Within r2SCAN, Sc5BiSe4 (Immm) (-1% biaxial strain in the (001) plane) is found to have a longest center-to-vertex distance in the Bi coordination polyhedron of 2.936 Å and a strain along the (001) plane normal of 0.768 %.

Within SCAN+rVV10, LaNiAs2 (P4/nmm, #129) is found to have a density of states within about 0.2 eV of the Fermi energy of 0.697 states/eV per atom.

Within HISS, C12H7NO3 (P-1) is found to have a calculated smallest valence-to-conduction band gap at the same k-point of 3.329 eV.

Within PET-MAD-S 1.6 (machine-learned potential), Sr2Ca2Mg2P2BiSb (Cm, #8) is found to have a volume of 29 Å3/atom.

Within r2SCAN, Nb6Cr2Sn (Imm2, #44) (-3% (001) biaxial strain) is found to have a longest center-to-vertex distance in the Nb coordination polyhedron of 3.759 Å and a strain along the (001) plane normal of 3.329 %.

SnPb4S2Te3 (I4mm, #107) (+1.6% biaxial strain parallel to (001), zero out-of-plane strain) was studied in PBEsol (remark: doubtful: the gap is so narrow that the bands may be crossed or inverted), where its calculated smallest valence-to-conduction band gap at the same k-point equals 0.086 eV.

AgAlZrSe4 (I-4, #82) was studied in SCAN, where its directionally averaged hole effective mass (harmonic mean) equals 1.271 m₀.

Hf4AuGeC2 (P-6m2, #187) was studied in r2SCAN, where its a-axis length equals 3.293 Å, its c equals 13.72 Å, its calculated density equals 12.98 g/cc, its mean nearest-neighbour distance equals 2.430 Å, its minimum first-shell distance around C equals 2.270 Å and its longest center-to-vertex distance in the C coordination polyhedron equals 2.295 Å.

Ru2Ni3Al3Si2 (Amm2, #38) (+1% (001) biaxial strain) was studied in HSE06, where its volume equals 12 Å3/atom.

Hf3TiFe8 (R3m, #160) was studied in PBEsol (remark: doubtful), where its a-axis length equals 4.828 Å, its c equals 23.66 Å, its calculated density equals 10.75 g/cc, its mean nearest-neighbour distance equals 2.537 Å, its minimum first-shell distance around Hf equals 2.780 Å and its longest center-to-vertex distance in the Hf coordination polyhedron equals 2.989 Å.

Within r2SCAN, NiMoF6 (R-3, #148) is found to have a volume of 13 Å3/atom.

Within HSE06, Fe7Co (R-3m, #166) is found to have a calculated E_gap of 0.0 eV.